Computed values

Q: What does r²SCAN+rVV10 give for NaBi2 [C2/m, monoclinic]?
A: The elastic shear modulus is 10 GPa and the Young's modulus is 26 GPa.

Q: What does r²SCAN+U give for LiMoO2 [I41/amd, tetragonal]?
A: The elastic shear modulus is 91 GPa and the Young's modulus is 223 GPa.